Q: What does PBEsol on r2SCAN geometries give for interstitial Ni in amorphous Ta₂O₅ (average of the lowest-energy sites of the cells) (remark: not checked against measurements; a learned potential made the glass)?
A: The trap level Et − Ev (3+/2+) is 0.90 eV, the trap level Et − Ev (2+/+) is 1.92 eV and the trap level Et − Ev (+/0) is 2.29 eV.

Task: estimate the DD-RSH-CAM result for Ti replacing C in silicon carbodiimide nitride (Aea2) (remark: less sure for a partly filled d or f shell; this method missed its lab check).
Answer: trap level Et − Ev (+/0) 2.52 eV and trap depth Ec − Et (+/0) 4.94 eV

Task: estimate the DFT-HSE06 result for a defect pair of Zn replacing Al and an Al vacancy in α-aluminum oxide (R-3c) (lowest formation energy configuration for each q) (remark: the pair may not be bound; its two charges lie on unlike sites or axes; not checked against measurements).
Answer: trap level Et − Ev (2-/3-) 1.94 eV, ∂(ε(-2/-3) − E_VBM)/∂P 14 meV/GPa and pressure coefficient of the (-2/-3) transition level relative to the conduction band, as depth below the CBM 37 meV/GPa

Q: What does DD-RSH-CAM + a hydrogenic model with r2SCAN's band mass give for a H interstitial in zinc orthostannate (P4₁22) (remark: a lower state may be missing; the host's gap may be too wide; this method missed its lab check)?
A: The trap level Et − Ev (+/0) is 4.75 eV and the trap depth Ec − Et (+/0) is 0.03 eV.

Q: What does DD-r2SCAN give for Pt on Si's site next to interstitial O in diamond cubic Si (Fd-3m) (net spin 0 μB at charge 0 and 1 μB at charge -1)?
A: The trap level Et − Ev (0/-) is 0.88 eV and the trap depth Ec − Et (0/-) is 0.27 eV.

Q: What does DFT-r2SCAN give for Rh replacing Mg in periclase (magnesia) (overall spin moment 1 μB when the defect charge is 0, 2 μB when it is -1) (remark: this method missed its lab check)?
A: The trap level Et − Ev (0/-) is 3.68 eV and the trap depth Ec − Et (0/-) is 2.01 eV.

Task: estimate the dielectric-dependent range-separated hybrid r2SCAN result for Si on Se's site in free-standing monolayer 1T-HfSe2 (remark: such values missed their lab check).
Answer: trap level Et − Ev (2+/+) 0.92 eV, trap depth Ec − Et (2+/+) 1.14 eV, ε(+2/+1) − E_vac -5.58 eV, trap level Et − Ev (+/0) 1.12 eV, trap depth Ec − Et (+/0) 0.93 eV and ε(+1/0) − E_vac -5.37 eV

Task: estimate the DD-RSH-CAM result for Mg replacing Al in ordered AlSb₀.₇₅As₀.₂₅ (P-43m) (atomically ordered alloy) (remark: spin-orbit coupling matters here, and is left out; may be too deep; this method missed its lab check).
Answer: trap level Et − Ev (0/-) 0.30 eV and trap depth Ec − Et (0/-) 1.17 eV

Task: estimate the DFT-HSE06 result for a defect pair of C replacing N and Hf replacing Al in 2H-aluminum nitride (lowest formation energy configuration for each q) (remark: not checked against measurements).
Answer: trap level Et − Ev (+/0) 1.03 eV, ∂(ε(+1/0) − E_VBM)/∂P 2 meV/GPa and pressure coefficient of the (+1/0) transition level relative to the conduction band, as depth below the CBM 42 meV/GPa

Task: estimate the r2SCAN with HSE06 band edges result for a W interstitial in rutile magnesium fluoride (P4₂/mnm) (remark: a lower state may be missing; spin-orbit coupling matters here, and is left out; less sure for a partly filled d or f shell; an unsure finite-size correction; a charge may not be stable; the host's gap may be too narrow).
Answer: trap level Et − Ev (3+/2+) 5.83 eV, trap depth Ec − Et (3+/2+) 3.64 eV, trap level Et − Ev (2+/+) 6.02 eV and trap depth Ec − Et (2+/+) 3.45 eV

Task: estimate the dielectric-dependent range-separated hybrid r2SCAN result for Si_Sn in free-standing puckered monolayer SnS (remark: the defect holds the carrier little better than the perfect sheet does; the same atoms are lower as another defect; an unsure charge correction; a charge is only barely stable; such values missed their lab check).
Answer: trap level Et − Ev (0/2-) 2.74 eV, trap depth Ec − Et (0/2-) 0.35 eV and ε(0/-2) − E_vac -2.94 eV

Q: What does r2SCAN+rVV10 with HSE06 band edges + a hydrogenic model with r2SCAN's band mass give for interstitial Li in Al2SbAs (P-4m2) (an ordered alloy) (remark: a lower state may be missing; spin-orbit coupling matters here, and is left out)?
A: The trap level Et − Ev (+/0) is 1.31 eV and the trap depth Ec − Et (+/0) is 0.02 eV.